First-principles data

We ran DFT-r2SCAN on a (0001)-oriented surface of hcp Ag (7.1 Å thick film) and found that its average distance from each atom to its closest neighbor is 2.886 Å, its film thickness t from the outermost nuclear positions is 4.697 Å and its smallest interatomic separation is 2.886 Å. When a (0001)-oriented surface of rhombohedral Bi (space group R$\bar{3}$m) (15.5 Å thick film) is calculated with DFT-r2SCAN, the average distance from each atom to its closest neighbor is 3.073 Å, the film thickness t from the outermost nuclear positions is 14.11 Å and the smallest interatomic separation is 3.072 Å. When a (10-10) film of LiAg (about 8 Å thick, with zinc in place of the outermost lithium) is calculated with DFT-PBE, the average distance from each atom to its closest neighbor is 2.729 Å, the thickness between the outermost atoms is 6.624 Å and the minimum distance d$_{min}$ from a substitution site to any atom in the rest of the slab is 2.692 Å. When a sheet of Hf$_2$SSe$_3$ (space group Pm) (2-layer-thick film) is calculated with r2SCAN+D3(BJ), the average distance from each atom to its closest neighbor is 2.599 Å, the thickness between the outermost atoms is 9.322 Å and the average interlayer spacing is 6.170 Å. We ran DFT-PBEsol on a (110)-oriented surface of L10 FeNi (space group P4/mmm) (8.7 Å thick film) and found that its average distance from each atom to its closest neighbor is 2.450 Å, its film thickness t from the outermost nuclear positions is 7.014 Å and its smallest interatomic separation is 2.430 Å. We ran DFT-r2SCAN on the (100) surface of SrCu2O3 (space group Cmmm) (3.9 Å film) and found that its average distance from each atom to its closest neighbor is 1.935 Å, its film thickness t from the outermost nuclear positions is 2.268 Å and its smallest interatomic separation is 1.823 Å. We ran PBE+D3(BJ) on a sheet of HfSeTe (space group P3m1) (4-layer-thick film) and found that its average distance from each atom to its closest neighbor is 2.736 Å, its thickness between the outermost atoms is 22.54 Å and its average interlayer spacing is 6.386 Å. When a (001) film of GeO$_2$ (about 9 Å thick, with tellurium in place of the outermost oxygen) is calculated with DFT-PBE, the average distance from each atom to its closest neighbor is 2.132 Å, the thickness between the outermost atoms is 16.34 Å and the minimum distance d$_{min}$ from a substitution site to any atom in the rest of the slab is 3.987 Å.